Simulation summary

With PBE0-D3(BJ), we obtain for the gas-phase reaction Ta(OMe)5 + H2O → Ta(OH)(OMe)4 + MeOH (remark: not checked against measurements; the saddle lies below the separated products; the reactants first form a complex; the barrier from the reactants' complex may be much higher) a single-step enthalpy of the transition state relative to separated reactants at 298 K of -22.1 kJ mol⁻¹ and a single-step activation entropy from isolated reactants at T = 298 K, p = 1 bar of -166 J/(mol K).
Calculations on the gas-phase reaction Cu(hfac)2 → Cu(hfac)(CF3) + CF3C(O)CHCO (hfac: hexafluoroacetylacetonate) with r2SCAN+rVV10//PBE0-D3(BJ) (remark: the same calculation in ωB97M-V missed its lab check on main-group barriers; the saddle lies below the separated products; a bond opens before this saddle, over an unknown barrier) yield an activation enthalpy ΔH‡ at 298 K, one step of 214.0 kJ mol⁻¹.
With PBE0-D3(BJ), we obtain for the gas-phase reaction Ga(acac)3 + HF → GaF(acac)2 + Hacac (acac: acetylacetonato) (remark: not checked against measurements; the barrier from the reactants' complex may be much higher) a single-step enthalpy of the transition state relative to separated reactants at 298 K of 58.4 kJ mol⁻¹ and a single-step activation entropy from isolated reactants at T = 298 K, p = 1 bar of -141 J/(mol K).
With ωB97M-V//PBE0-D3(BJ), we obtain for the gas-phase reaction GaEt3 + H2S → GaEt2(SH) + C2H6 (remark: not checked against measurements; the barrier from the reactants' complex may be much higher) a single-step enthalpy of the transition state relative to separated reactants at 298 K of 43.8 kJ mol⁻¹, a Δ‡G (one step, 298 K, 1 bar, from separated reactants) of 89 kJ mol⁻¹, a Δ‡G (one step, 500 K, 1 bar, from separated reactants) of 120 kJ mol⁻¹ and a Δ‡G (one step, 700 K, 1 bar, from separated reactants) of 151 kJ mol⁻¹.
With r2SCAN-D4//PBE0-D3(BJ), we obtain for the gas-phase reaction CuCp + H2O → Cu(OH) + CpH (remark: not checked against measurements; the saddle lies below the separated products; the barrier from the reactants' complex may be much higher) a single-step enthalpy of the transition state relative to separated reactants at 298 K of -31.1 kJ mol⁻¹.
Calculations on the gas-phase reaction ScH3 + H2O → ScH2(OH) + H2 with ωB97M(2)//PBE0-D3(BJ) (remark: not checked against measurements; the reactants first form a complex; the barrier from the reactants' complex may be much higher) yield a single-step enthalpy of the transition state relative to separated reactants at 298 K of -107.0 kJ mol⁻¹.
With r2SCAN-D4//ωB97M-V, we obtain for the gas-phase reaction Mo(O)HF2 → MoOF + HF (remark: not checked against measurements; the saddle lies below the separated products; the products need a change of spin) a ΔH‡_298K for a single step of 232.3 kJ mol⁻¹.
Calculations on the gas-phase reaction Hf(CH3O)3Cp + SiH3NHSiH3 → Hf(N(SiH3)2)(CH3O)2Cp + CH3OH (second reactant: a molecular model of an imide bridge; surface modeled: silicon nitride) with PW6B95-D3(BJ)//ωB97X-D3(BJ) (remark: not checked against measurements; the saddle lies below the separated products) yield an enthalpy barrier at 298 K with respect to the free reactants on the singlet potential energy surface of 23.2 kJ mol⁻¹.
Calculations on the gas-phase reaction La(NiPr2)3 → LaH(NiPr2)2 + iPrN=CMe2 with ωB97M(2)//PBE0-D3(BJ) (remark: not checked against measurements; the saddle lies below the separated products) yield a ΔH‡_298K for a single step of 88.9 kJ mol⁻¹.
Calculations on the gas-phase reaction MoOF4 + Si(OH)(OSiH3)3 → Mo(OSi(OSiH3)3)(OH)F4 (second reactant: a molecular model of a lone silanol; surface modeled: silica) with PW6B95-D3(BJ)//ωB97X-D3(BJ) (ωB97X-V for some structures) (remark: not checked against measurements) yield an enthalpy barrier at 298 K with respect to the free reactants on the singlet potential energy surface of 77.4 kJ mol⁻¹.
With r2SCAN-D4//ωB97X-D3(BJ), we obtain for the gas-phase abstraction SiCl4 + H → SiCl3 + HCl (remark: the same calculation in ωB97M-V missed its lab check on activation energies) an enthalpy barrier at 298 K with respect to the free reactants on the doublet potential energy surface of 47.8 kJ mol⁻¹.
Calculations on the gas-phase reaction SiI3OCH3 → SiIOCH3 + I2 with rev-vdW-DF2//PBE0-D3(BJ) (remark: the same calculation in ωB97M-V missed its lab check on main-group barriers) yield an activation enthalpy ΔH‡ at 298 K, one step of 244.4 kJ mol⁻¹.
With r2SCAN-D4//ωB97X-D3(BJ), we obtain for the gas-phase abstraction TiCpCl3 + H → TiCpCl2 + HCl (remark: the same calculation in ωB97M-V missed its lab check on activation energies) an enthalpy barrier at 298 K with respect to the free reactants on the doublet potential energy surface of -2.1 kJ mol⁻¹.
Calculations on the gas-phase reaction VCp2 + H2O → VCp(OH) + CpH with ωB97M-V//PBE0-D3(BJ) (remark: not checked against measurements; the saddle lies below the separated products; the barrier from the reactants' complex may be much higher) yield a single-step enthalpy of the transition state relative to separated reactants at 298 K of 111.9 kJ mol⁻¹, a Δ‡G (one step, 298 K, 1 bar, from separated reactants) of 147 kJ mol⁻¹, a Δ‡G (one step, 500 K, 1 bar, from separated reactants) of 172 kJ mol⁻¹ and a Δ‡G (one step, 700 K, 1 bar, from separated reactants) of 197 kJ mol⁻¹.
With PBE0-D3(BJ)//ωB97X-D3(BJ), we obtain for gas-phase CH3OH activation by PtCl2(CO)2 through oxidative addition to yield PtH(CH3O)Cl2(CO)2 (remark: the same calculation in ωB97M-V missed its lab check on activation energies) an enthalpy barrier at 298 K with respect to the free reactants on the singlet potential energy surface of 258.5 kJ mol⁻¹.
Calculations on the gas-phase ligand exchange SiH3N(CH3)2 + SiH3N(CH3)2 → SiH2(N(CH3)2)2 + SiH4 with r2SCAN-D4//ωB97X-D3(BJ) (remark: not checked against measurements) yield an enthalpy barrier at 298 K with respect to the free reactants on the singlet potential energy surface of 61.5 kJ mol⁻¹.